r2SCAN+rVV10 predicts that Li4B2O5 (C2/c, no. 15) has a formation energy of -2.46 eV/atom.
r2SCAN+rVV10 predicts that CoC5H5O4NS·3H2O (P2_1, no. 4) (remark: the magnetic order is undecided) has a magnetic moment of 0.12 μB/atom.